Compound	System	Functional	Remark	Atoms-in-molecules (AIM) charge on Si in the ground state [e]	QTAIM charge of Si in the presence of the core hole, including the hole's charge [e]	Highest minus lowest initial-state Si 2p3/2 core-level shift (CLS) among like atoms [eV]
beta-Si3N4 (0001) (clean surface)	surface Si atom (bonded to 3 N, and to C of the adsorbate; 0.2 Å below the adsorbate-free surface's top heavy atom; one of 2 alike) beside reacted MgCp2 (split into C5H5Mg (on N and Si) and C5H5 (on Si)), 0.67 nm⁻² coverage	r²SCAN on r²SCAN+rVV10 geometries	the surface is metastable, as it has a lower form; other products may be lower	2.95	2.52	0.09